DFT results

tetragonal MoSi4Ti [P4/mmm] by LDA -> calculated electronic band gap 0.0 eV
Ba4CaS5 [R-3m] by r²SCAN -> volume 31 Å³/atom